rock-salt magnesium oxide, point defect Hf_Mg, charge +2, atom: Mg with 6 O at 2.04 to 2.17 Å, 3.1 Å from the defect | r2SCAN ΔSCF (remark: such values missed their lab check, which had only other elements; the frozen core may make Mg's shifts 10 to 20% too large) | Mg 2p core-level binding energy shift from the defect-free crystal 0.90 eV | Mg 2p initial-state CLS vs. defect-free bulk 0.92 eV | screening contribution to the Mg 2p binding-energy shift with respect to the pristine crystal -0.02 eV